Simulation summary

transition-state theory on rev-vdW-DF2//r2SCAN+rVV10 gives the reaction Hf(NMe2)4 → C8H23HfN4* + H* (by C-H scission; Hf(NMe2)4 = tetrakis(dimethylamido)hafnium) at a full inhibitor layer of ethanol (bound by EtOH → C2H5O* + ½ H2; 6.7 per nm²) on bare W(110) (1.48 nm² cell, gas at 10 Pa) (remark: not checked against measurements; a product has no bond to the surface, and might desorb; an unconfirmed saddle; its electronic state is in doubt; the inhibitors move aside, over an unknown barrier; with estimated vibrations) a log10 of the reverse rate constant in s⁻¹ at 250 °C of 1.1.